Computed values

Q: What does r²SCAN give for a substitutional Zn dopant adjacent to the F interstitial (Zn_Si–F_i) in diamond cubic elemental silicon (#227) (spin-polarized, total moment 2 μB at charge state +1 and 1 μB at charge state 0) (remark: the spin is unsure; one charge would lose its carrier to a band; from an extrapolated curve; such values missed their lab check)?
A: The relaxation energy in charge state +1, from the equilibrium geometry of charge state 0 is 0.05 eV and the Huang–Rhys S of the final charge state +1 after a vertical transition at the geometry of charge state 0 is 4.4.